Computed values

Within PBEsol (partly with r2SCAN force constants) + T-matrix and Boltzmann transport, Pd on C's site in 3C-SiC [F-43m] (charge +2, no free-carrier scattering) (remark: the same calculation in r2SCAN missed its lab check on dopants that give free carriers; the defect's scattering is probably a little low; may not be converged in the phonon mesh; from a small supercell, whose images affect the defect strongly) is found to have a critical defect concentration for a 10% drop in κ_L at 300 K of 4.8e+18 cm^-3 and a critical defect concentration for a 50% drop in κ_L at 300 K of 5.8e+19 cm^-3.
A magnesium interstitial defect in zinc-blende aluminium arsenide (defect charge +2, carrier-phonon scattering not included) was studied in r2SCAN + T-matrix and Boltzmann transport (remark: this method missed its lab check on dopants that give free carriers; the defect's scattering is probably a little low), where its critical defect concentration for a 10% drop in κ_L at 300 K equals 6.7e+18 cm^-3 and its critical defect concentration for a 50% drop in κ_L at 300 K equals 1.1e+20 cm^-3.
Within HSE06 (partly with r2SCAN force constants) + T-matrix and Boltzmann transport, Cl on P's site in zinc-blende InP [F-43m] (charge +2, no free-carrier scattering) (remark: the same calculation in r2SCAN missed its lab check on dopants that give free carriers; the defect's scattering is probably a little low) is found to have a critical defect concentration for a 10% drop in κ_L at 300 K of 8.3e+17 cm^-3 and a critical defect concentration for a 50% drop in κ_L at 300 K of 1.8e+19 cm^-3.
Manganese at the gallium position in wurtzite gallium mononitride [P63mc, No. 186] (charge q = 0, 2S = 4, direction-averaged) was studied in r2SCAN + T-matrix and Boltzmann transport (remark: this method missed its lab check; leaves out scattering by the defect's spin or reorientation), where its critical defect concentration for a 10% drop in κ_L at 300 K equals 9.4e+18 cm^-3 and its critical defect concentration for a 50% drop in κ_L at 300 K equals 1.1e+20 cm^-3.